baddeleyite-type hafnium oxide, Zr-Al pair (ZrHf–AlHf), charge -1, atom: O with 1 Al at 1.94 Å, 1 Zr at 2.09 Å and 1 Hf at 2.14 Å, 1.9 Å from the defect
functional: PBEsol ΔSCF on r²SCAN geometries
remark: such values missed their lab check
O 1s XPS chemical shift vs. the equivalent site in the defect-free crystal: -0.42 eV
O 1s core-level shift with respect to the site-averaged pristine bulk value: -0.66 eV

In-Ga-Zn oxide (amorphous, 2:1:3 metal atomic ratio), O atom (neighbours Zn at 1.91 Å (which has 4 O), Ga at 1.91 Å (4 O), Zn at 1.96 Å (4 O), In at 2.26 Å (6 O); 2.78 Å from the defect) at an O vacancy (charge 0; the missing O was bonded to 2 In and 1 Zn; nearest metals In at 2.0 Å, Zn at 2.3 Å, In at 2.6 Å, Zn at 2.6 Å and In at 3.0 Å)
functional: LAK ΔSCF on r²SCAN geometries
remark: not checked against measurements; a learned potential made the glass; it may ionize in a larger cell
O 1s XPS binding energy shift vs. the mean over O atoms in the defect-free film: 0.59 eV

hafnon (hafnium silicate), Si-N pair (SiHf–NO), charge +3, atom: O with 1 N at 1.46 Å, 1 Si at 1.74 Å and 1 Hf at 2.28 Å, 1.5 Å from the defect
functional: r²SCAN ΔSCF
remark: such values missed their lab check
O 1s binding energy shift with respect to the pristine bulk: 3.28 eV
initial-state contribution to the O 1s core-level shift relative to the perfect crystal: 3.46 eV
core-hole screening component of the oxygen 1s XPS chemical shift vs. the defect-free crystal: -0.18 eV

In-Ga-Zn oxide (amorphous, 1:2:1 metal atomic ratio), O atom (of a hydroxyl; neighbours Ga at 1.89 Å (which has 5 O), Zn at 2.00 Å (4 O); H at 0.976 Å; 0.98 Å from the defect) at interstitial H (charge +1; as a hydroxyl; nearest metals Ga at 2.4 Å, Zn at 2.6 Å, Ga at 2.7 Å, Ga at 3.3 Å and In at 3.4 Å)
functional: HSE06 ΔSCF on r²SCAN geometries
remark: a learned potential made the glass; without the cell's charged background, about 0.2 eV higher per unit of positive charge
O 1s XPS binding energy shift vs. the mean over O atoms in the defect-free film: 2.02 eV

In-Ga-Zn oxide (amorphous, 2:3:1 metal atomic ratio), O atom (neighbours Ga at 1.85 Å (which has 4 O), Zn at 2.02 Å (4 O), Ga at 2.15 Å (6 O), In at 2.17 Å (5 O); 3.77 Å from the defect) at an O vacancy (charge +2; the missing O was bonded to 1 In, 2 Ga and 1 Zn; nearest metals In at 2.0 Å, Ga at 2.0 Å, Zn at 2.2 Å, Ga at 2.4 Å and Ga at 3.4 Å)
functional: HSE06 ΔSCF on r²SCAN geometries
remark: not checked against measurements; a learned potential made the glass; includes a lasting rearrangement of the glass; without the cell's charged background, about 0.2 eV higher per unit of positive charge
O 1s XPS binding energy shift vs. the mean over O atoms in the defect-free film: 0.25 eV

bare GaN(10-10), O atom (bonded to H and C, and to Ga of the surface; donating an H bond to N) of intact adsorbed iPrOH, coverage 1.01 per nm²
functional: r²SCAN ΔSCF on r²SCAN+rVV10 geometries
remark: not checked against measurements; at best metastable, as a reacted form is lower
O 1s core-level shift (CLS) vs. O bonded to H and C in gas-phase iPrOH: -1.00 eV
initial-state part of the O 1s shift (relative to O bonded to H and C in gaseous iPrOH): 1.56 eV
final-state (screening) part of the O 1s shift (relative to O bonded to H and C in gaseous iPrOH): -2.56 eV

fluorinated anatase TiO2 (101) with 5.2 terminal F per nm² plus 5.2 bridging F per nm², O atom (bonded to C, and to Ti of the surface) of intact adsorbed HCOOH, coverage 0.86 per nm²
functional: HSE06 ΔSCF on r²SCAN+rVV10 geometries
remark: not checked against measurements
O 1s binding energy shift relative to O bonded to C in gas-phase HCOOH: 0.63 eV

bilayer of a-ZrO2 on top of a-Al2O3, O atom (bonded to 3 Al at 1.74 to 1.85 Å; 2.4 Å from the defect's centre; 3.0 Å into the amorphous Al2O3 from the interface) at an O vacancy (charge 0; 2.0 Å into the amorphous Al2O3 from the interface) in a stack
functional: HSE06 ΔSCF
remark: atoms' shifts narrowly missed their lab check; one small model of the interface
O 1s binding energy shift with respect to the same atom without the defect: 0.27 eV